Zr7Pt3 (space group P6_3mc) by r2SCAN => C11 163 GPa, C12 93.0 GPa, C13 92.1 GPa, C33 148 GPa, C44 36.7 GPa